Cs2CuBr4 (dicesium tetrabromocuprate) [P4/mmm] / r2SCAN+rVV10 / hole effective mass in the ab plane: 4.2 m0